Task: estimate the r2SCAN+rVV10 shifted to the HSE06 gap result for MgAsSe3 in R-3.
Answer: theoretical optical absorption onset relative to Eg 0.27 eV, lowest photon energy with direct absorption coefficient α_dir ≥ 10 μm⁻¹ 2.71 eV, optical absorption coefficient for vertical transitions at a wavelength of 589 nm 0.00 per μm and ideal solar conversion efficiency of a 0.5 micron thick PV cell without phonon-assisted absorption 10.7 %

Q: What does r2SCAN+U+rVV10 shifted to the HSE06 gap give for Cs2MnBr5 in P4/mmm?
A: The theoretical optical absorption onset relative to Eg is 0.05 eV, the lowest photon energy with direct absorption coefficient α_dir ≥ 10 μm⁻¹ is 1.96 eV, the optical absorption coefficient for vertical transitions at a wavelength of 589 nm is 14 per μm and the ideal solar conversion efficiency of a 0.5 micron thick PV cell without phonon-assisted absorption is 28.8 %.

Q: What does r2SCAN shifted to the HSE06 gap give for SnAg2TeO6 in C2/m?
A: The theoretical optical absorption onset relative to Eg is 0.86 eV, the lowest photon energy with direct absorption coefficient α_dir ≥ 10 μm⁻¹ is 2.54 eV, the optical absorption coefficient for vertical transitions at a wavelength of 589 nm is 4.5 per μm and the ideal solar conversion efficiency of a 0.5 micron thick PV cell without phonon-assisted absorption is 13.1 %.

Q: What does r2SCAN+rVV10 shifted to the HSE06 gap give for C32H26Mn2N4O10 in P-1?
A: The theoretical optical absorption onset relative to Eg is 0.37 eV, the lowest photon energy with direct absorption coefficient α_dir ≥ 10 μm⁻¹ is 4.72 eV, the optical absorption coefficient for vertical transitions at a wavelength of 589 nm is 0.00 per μm and the ideal solar conversion efficiency of a 0.5 micron thick PV cell without phonon-assisted absorption is 3.1 %.

Q: What does r2SCAN+rVV10 shifted to the HSE06 gap give for Tm3Na3TeSe8 in R-3m (remark: 4f levels left out)?
A: The theoretical optical absorption onset relative to Eg is 0.22 eV, the lowest photon energy with direct absorption coefficient α_dir ≥ 10 μm⁻¹ is 2.37 eV, the optical absorption coefficient for vertical transitions at a wavelength of 589 nm is 0.00 per μm and the ideal solar conversion efficiency of a 0.5 micron thick PV cell without phonon-assisted absorption is 16.3 %.

Q: What does r2SCAN+rVV10 shifted to the HSE06 gap give for AuLaOSe in P21?
A: The theoretical optical absorption onset relative to Eg is 0.09 eV, the lowest photon energy with direct absorption coefficient α_dir ≥ 10 μm⁻¹ is 2.67 eV, the optical absorption coefficient for vertical transitions at a wavelength of 589 nm is 0.00 per μm and the ideal solar conversion efficiency of a 0.5 micron thick PV cell without phonon-assisted absorption is 17.8 %.

Task: estimate the r2SCAN+U shifted to the HSE06 gap result for Ti2CeNaO6 in R32.
Answer: theoretical optical absorption onset relative to Eg 0.05 eV, lowest photon energy with direct absorption coefficient α_dir ≥ 10 μm⁻¹ 4.57 eV, optical absorption coefficient for vertical transitions at a wavelength of 589 nm 0.56 per μm and ideal solar conversion efficiency of a 0.5 micron thick PV cell without phonon-assisted absorption 18.6 %

Task: estimate the r2SCAN shifted to the HSE06 gap result for Ag4TeSe2 in P1.
Answer: theoretical optical absorption onset relative to Eg 0.28 eV, lowest photon energy with direct absorption coefficient α_dir ≥ 10 μm⁻¹ 1.44 eV, optical absorption coefficient for vertical transitions at a wavelength of 589 nm 36 per μm and ideal solar conversion efficiency of a 0.5 micron thick PV cell without phonon-assisted absorption 22.9 %

Q: What does r2SCAN shifted to the HSE06 gap give for Ir5Ta4Sb5 in I-4?
A: The theoretical optical absorption onset relative to Eg is 0.61 eV, the lowest photon energy with direct absorption coefficient α_dir ≥ 10 μm⁻¹ is 2.39 eV, the optical absorption coefficient for vertical transitions at a wavelength of 589 nm is 0.38 per μm and the ideal solar conversion efficiency of a 0.5 micron thick PV cell without phonon-assisted absorption is 13.3 %.

Q: What does r2SCAN+rVV10 shifted to the HSE06 gap give for CaCsAs in P4/nmm?
A: The theoretical optical absorption onset relative to Eg is 0.26 eV, the lowest photon energy with direct absorption coefficient α_dir ≥ 10 μm⁻¹ is 2.91 eV, the optical absorption coefficient for vertical transitions at a wavelength of 589 nm is 0.00 per μm and the ideal solar conversion efficiency of a 0.5 micron thick PV cell without phonon-assisted absorption is 9.9 %.

Q: What does r2SCAN+U+rVV10 shifted to the HSE06 gap give for CoTeO4 in P2/m?
A: The theoretical optical absorption onset relative to Eg is 0.79 eV, the lowest photon energy with direct absorption coefficient α_dir ≥ 10 μm⁻¹ is 4.34 eV, the optical absorption coefficient for vertical transitions at a wavelength of 589 nm is 0.00 per μm and the ideal solar conversion efficiency of a 0.5 micron thick PV cell without phonon-assisted absorption is 5.1 %.

Q: What does r2SCAN shifted to the HSE06 gap give for SnCuCsF6 in P312?
A: The theoretical optical absorption onset relative to Eg is 0.40 eV, the lowest photon energy with direct absorption coefficient α_dir ≥ 10 μm⁻¹ is 7.77 eV, the optical absorption coefficient for vertical transitions at a wavelength of 589 nm is 0.00 per μm and the ideal solar conversion efficiency of a 0.5 micron thick PV cell without phonon-assisted absorption is 8.8 %.